Calculated properties

DD-RSH-CAM predicts that silicon dioxide (SiO2) in No. 72 (uniaxial ε_[100] = -3.6%, ε_⊥ = 0) has a calculated energy gap of 10.83 eV. Experiment gives unstrained SiO2 (hexagonal, P3121) a band gap of 8.9 eV (direct).

DFT-PBEsol gives TlHSiF6 in No. 1 (remark: doubtful) a V/N of 16.4 Å³/atom.